With GGA-PBEsol, we obtain for a sheet of In3AlGa2Se3Te3 (remark: doubtful: the cell and its end members may not have kept one structure) a mixing enthalpy ΔH_mix with respect to InGaSeTe and InAlSeTe in the same 2D structure of -2.373 meV/atom.

With PET-OMat-S (machine-learned potential), we obtain for a two-dimensional crystal of In3Al2GaSe3Te3 (remark: doubtful: the cell and its end members may not have kept one structure) a mixing enthalpy ΔH_mix with respect to InGaSeTe and InAlSeTe in the same 2D structure of -5.779 meV/atom.